According to a collision-limit estimate on r²SCAN-D4//PBE0-D3(BJ), the gas-phase reaction SiMe3(OiPr) → SiMe3 + OiPr (remark: not checked against measurements) has a log10 of an upper bound on the high-pressure rate constant in s⁻¹ (200 °C) of -31.6, a log10 of an upper bound on the high-pressure rate constant in s⁻¹ (300 °C) of -22.6 and a log10 of an upper bound on the high-pressure rate constant in s⁻¹ (400 °C) of -16.3.